First-principles data

[r2SCAN + transition-state theory with r2SCAN vibrations] WSi2 (I4/mmm), 0.2 at.% excess W (remark: this method missed its lab check on diffusion in compounds; a lower path may exist; uses lower magnetic states in which it wasn't relaxed; may not be converged with the cell's size): Arrhenius activation energy at 300 °C of the net-transport (not tracer) diffusivity of whole formula units (along c) = 3.47 eV, log10 of the net-transport (not tracer) diffusivity of whole formula units in cm²/s at 100 °C (along c) = -50.2, log10 of the net-transport (not tracer) diffusivity of whole formula units in cm²/s at 300 °C (along c) = -33.8, log10 of the net-transport (not tracer) diffusivity of whole formula units in cm²/s at 400 °C (along c) = -29.3, prefactor of the net-transport (not tracer) diffusivity of whole formula units (along c) = 0.0005 cm²/s, activation volume of the net-transport (not tracer) diffusivity of whole formula units (along c) = 0.34 atomic volumes